With DFT (PBEsol), we obtain for Rb4AgH5 (space group R-3m, #166) (remark: doubtful: the cell is unstable against strain in DFT) a c11 of -33.23 GPa, a c12 of 72.84 GPa, a c13 of 11.99 GPa, a c33 of 41.93 GPa and a c44 of 13.59 GPa. With PET-MAD-S 1.6 (machine-learned potential), we obtain for RbKSe6At2 (space group R3, #146) a c11 of 12.40 GPa, a c12 of 13.92 GPa, a c13 of 4.52 GPa, a c33 of 5.44 GPa and a c44 of 0.92 GPa. With DFT (PBEsol), we obtain for Sb3GaS3Se3 (space group R3, #146) (remark: doubtful: the cell is unstable against strain in DFT) a c11 of 49.74 GPa, a c12 of 39.74 GPa, a c13 of 19.10 GPa, a c33 of 29.10 GPa and a c44 of 2.28 GPa. With DFT (r2SCAN), we obtain for FeRh4Ge3 (space group P4/mmm, #123) (remark: doubtful: the cell is unstable against strain in DFT) a c11 of 226.2 GPa, a c12 of 228.7 GPa, a c13 of 143.1 GPa, a c33 of 322.6 GPa and a c44 of 23.78 GPa. Calculations on InSeF (space group P6_3mc, #186) with DFT (PBEsol) (remark: doubtful: the cell is unstable against strain in DFT) yield a c11 of 70.61 GPa, a c12 of 104.2 GPa, a c13 of 58.37 GPa, a c33 of 113.1 GPa and a c44 of 26.14 GPa. With SevenNet-l3i5 (machine-learned potential), we obtain for RuAuBi2O6 (space group R3, #146) (remark: doubtful: the cell is unstable against strain in DFT) a c11 of 86.60 GPa, a c12 of 144.8 GPa, a c13 of 42.61 GPa, a c33 of 35.31 GPa and a c44 of 16.89 GPa. Calculations on SrSnN2 (space group I-42d, #122) with PBEsol+D3(BJ)-ATM (remark: doubtful: the cell is unstable against strain in DFT) yield a c11 of 244.0 GPa, a c12 of 72.35 GPa, a c13 of 68.31 GPa, a c33 of 83.46 GPa and a c44 of 47.31 GPa. With PET-MAD-S 1.6+D3(BJ) (machine-learned potential), we obtain for NaMg4PAs2 (space group P4/mmm, #123) (remark: doubtful: the cell is unstable against strain in DFT) a c11 of 98.58 GPa, a c12 of 14.54 GPa, a c13 of 6.94 GPa, a c33 of 62.99 GPa and a c44 of -11.85 GPa. With PET-MAD-S 1.6 (machine-learned potential), we obtain for Al5B2P2N5 (space group R3m) a c11 of 191.6 GPa, a c12 of 191.1 GPa, a c13 of 94.55 GPa, a c33 of 407.1 GPa and a c44 of 51.99 GPa. Calculations on SrGa3Si (space group I4mm, #107) with PET-MAD-S 1.6 (machine-learned potential) yield a c11 of 58.12 GPa, a c12 of 67.89 GPa, a c13 of 34.48 GPa, a c33 of 92.62 GPa and a c44 of 32.90 GPa. With MACE-MPA-0 (machine-learned potential), we obtain for Rh3CuTi4 (space group P4/mmm, #123) (remark: doubtful: the cell is unstable against strain in DFT) a c11 of 152.2 GPa, a c12 of 167.5 GPa, a c13 of 149.8 GPa, a c33 of 148.5 GPa and a c44 of 53.80 GPa. Calculations on Cu2ScGaSe4 (space group I-42m, #121) with MACE-MPA-0+D3(BJ) (machine-learned potential) yield a c11 of 70.07 GPa, a c12 of 71.67 GPa, a c13 of 57.63 GPa, a c33 of 76.76 GPa and a c44 of 12.77 GPa. Calculations on Pb5Au2O8 (space group I4/mmm, #139) with MACE-MPA-0 (machine-learned potential) yield a c11 of 94.72 GPa, a c12 of 111.8 GPa, a c13 of 39.72 GPa, a c33 of 128.7 GPa and a c44 of 18.94 GPa. With DFT (PBEsol), we obtain for RuGeSi (space group P-62m) (remark: doubtful: the cell is unstable against strain in DFT) a c11 of 167.8 GPa, a c12 of 195.6 GPa, a c13 of 120.5 GPa, a c33 of 190.5 GPa and a c44 of 9.68 GPa. With PET-OMAD-S (machine-learned potential), we obtain for Ta2Cu2In (space group I4/mmm, #139) a c11 of 151.9 GPa, a c12 of 158.4 GPa, a c13 of 78.69 GPa, a c33 of 215.2 GPa and a c44 of 26.46 GPa. With PET-OMat-S (machine-learned potential), we obtain for Ru7Pd (space group Im-3m) (remark: doubtful: the cell is unstable against strain in DFT) a c11 of 47.32 GPa, a c12 of 327.9 GPa and a c44 of 139.7 GPa. Calculations on MoTiAl2 (space group P4/mmm, #123) with hybrid DFT (HSE06) (remark: doubtful: the cell is unstable against strain in DFT) yield a c11 of 150.6 GPa, a c12 of 223.3 GPa, a c13 of 97.87 GPa, a c33 of 271.0 GPa and a c44 of 117.2 GPa. Calculations on NaRbZnS2 (space group P3m1, #156) with BEEF-vdW (remark: doubtful: the cell is unstable against strain in DFT) yield a c11 of 39.20 GPa, a c12 of 29.94 GPa, a c13 of 13.41 GPa, a c33 of 62.00 GPa and a c44 of -11.34 GPa. Calculations on Pt2PdZn4 (space group I4/mmm) with DFT (PBEsol) (remark: doubtful: the cell is unstable against strain in DFT) yield a c11 of 159.6 GPa, a c12 of 178.7 GPa, a c13 of 122.8 GPa, a c33 of 246.9 GPa and a c44 of 84.13 GPa. With DFT (PBEsol), we obtain for ZnBiAsSe (space group R3m, #160) (remark: doubtful: the cell is unstable against strain in DFT) a c11 of 74.38 GPa, a c12 of 30.40 GPa, a c13 of 18.81 GPa, a c33 of 45.01 GPa and a c44 of -10.35 GPa. With MACE-MPA-0 (machine-learned potential), we obtain for RbLiAg2Te2 (space group P-3m1) (remark: doubtful: the cell is unstable against strain in DFT) a c11 of 39.87 GPa, a c12 of 41.44 GPa, a c13 of 13.27 GPa, a c33 of 38.96 GPa and a c44 of 2.67 GPa. Calculations on ScPt2Ag (space group P4/mmm, #123) with hybrid DFT (HSE06) (remark: doubtful: the cell is unstable against strain in DFT) yield a c11 of 164.2 GPa, a c12 of 170.0 GPa, a c13 of 116.5 GPa, a c33 of 234.1 GPa and a c44 of 73.81 GPa. Calculations on RbLi2CuS2 (space group I4/mmm, #139) with MACE-MPA-0 (machine-learned potential) yield a c11 of 49.07 GPa, a c12 of 12.28 GPa, a c13 of 19.58 GPa, a c33 of 47.10 GPa and a c44 of -2.24 GPa. Calculations on ScTlGeF6 (space group P312, #149) with DFT (PBEsol) (remark: doubtful: the cell is unstable against strain in DFT) yield a c11 of 32.38 GPa, a c12 of 76.61 GPa, a c13 of 20.54 GPa, a c33 of 26.13 GPa and a c44 of 9.85 GPa. With PET-OMAD-S (machine-learned potential), we obtain for ZnPt (space group Pm-3m) (remark: doubtful: the cell is unstable against strain in DFT) a c11 of 136.2 GPa, a c12 of 202.5 GPa and a c44 of 90.41 GPa. With DFT (PBEsol), we obtain for YNbGe (space group P4/nmm, #129) (remark: doubtful: the cell is unstable against strain in DFT) a c11 of 118.6 GPa, a c12 of 143.9 GPa, a c13 of 67.96 GPa, a c33 of 192.5 GPa and a c44 of 65.52 GPa. Calculations on AuPdSn (space group F-43m, #216) with DFT (LDA) (remark: doubtful: the cell is unstable against strain in DFT) yield a c11 of 114.3 GPa, a c12 of 135.2 GPa and a c44 of -19.26 GPa. Calculations on KCsAl2Si2 (space group P4mm, #99) with SevenNet-0 (machine-learned potential) (remark: doubtful: it relaxed to a cell whose proportions differ from the given one's by over 8%) yield a c11 of 35.41 GPa, a c12 of 3.32 GPa, a c13 of 1.29 GPa, a c33 of 1.81 GPa and a c44 of -0.06 GPa. With DFT (PBEsol), we obtain for Mg2Pb3 (space group R-3m, #166) a c11 of 54.05 GPa, a c12 of 39.63 GPa, a c13 of 36.48 GPa, a c33 of 57.21 GPa and a c44 of -3.97 GPa. Calculations on SrPdBr6 (space group R-3m) with rev-vdW-DF2 yield a c11 of 13.39 GPa, a c12 of 7.16 GPa, a c13 of 18.38 GPa, a c33 of 53.17 GPa and a c44 of 19.42 GPa. With PET-OMAD-S (machine-learned potential), we obtain for NbRhAg2 (space group P4/mmm, #123) (remark: doubtful: the cell is unstable against strain in DFT) a c11 of 206.1 GPa, a c12 of 221.8 GPa, a c13 of 125.7 GPa, a c33 of 182.4 GPa and a c44 of 38.32 GPa. With PET-OMat-S (machine-learned potential), we obtain for Zn3Al (space group Pm-3m, #221) a c11 of 126.4 GPa, a c12 of 42.27 GPa and a c44 of -1.15 GPa.